Calculated properties

| compound | symmetry | case | method | remark | result |
|---|---|---|---|---|---|
| TiFe | Pm-3m | at 8 GPa | LAK | - | mean magnitude of the group velocity on the Fermi surface 5.462 10⁵ m/s; Drude plasma energy ħω_p averaged over directions 3.382 eV; directionally averaged resistivity–mean free path product 25.34 10⁻¹⁶ Ω m² |
| Tl3Al | P-6m2, #187 | at 0.5 GPa | DFT-LDA | - | mean magnitude of the group velocity on the Fermi surface 8.742 10⁵ m/s |
| LuTl3 | Pm-3m, #221 | - | PBE+D4 | - | mean magnitude of the group velocity on the Fermi surface 6.904 10⁵ m/s |
| LiInAuSn | F-43m, #216 | - | WC | doubtful | mean magnitude of the group velocity on the Fermi surface 8.651 10⁵ m/s |
| PbSiCSn | Pmm2 | on the lattice of GeSiCSn | DFT (PBEsol) | doubtful | mean magnitude of the group velocity on the Fermi surface 8.570 10⁵ m/s |
| Se | C2/m, #12 | - | DFT (PBE) | - | mean magnitude of the group velocity on the Fermi surface 5.563 10⁵ m/s |
| RhCu | P-6m2, #187 | - | DFT (PBE) | - | mean magnitude of the group velocity on the Fermi surface 2.982 10⁵ m/s; E − E(Pmma) -23.98 meV atom⁻¹ |
| TiGe2 | P6/mmm, #191 | - | DFT (PBE) | - | mean magnitude of the group velocity on the Fermi surface 5.352 10⁵ m/s; E − E(Immm) 187.6 meV atom⁻¹ |